Simulation summary

[r²SCAN] ReB₂ (R3̄m): density = 12.60 g/cm^3, energy above the lowest-energy combination of other phases = 80 meV per atom, cohesive energy of the solid = 7.02 eV atom⁻¹, total DOS at the Fermi energy = 0.19 per eV per atom [lab value: ReB2 (P63/mmc): density = 12.7 g/cm³]